[r2SCAN+rVV10] C₁₆H₁₃FN₂O₆ (P2₁): average Bader charge of C = 0.53 e, average Bader charge of H = 0.13 e, average Bader charge of O = -1.15 e, average Bader charge of N = -1.31 e, average Bader charge of F = -0.68 e